Calculated properties

At the DFT (r2SCAN) level, GaAlO3(010) surface [Cc, monoclinic] (d_slab = 5.6 Å) shows an electron affinity (EA) of 3.60 eV.
At the DFT (PBEsol) level, a free-standing 2D crystal of ordered In0.5Ga0.5Te shows an electron affinity (EA) of 3.86 eV.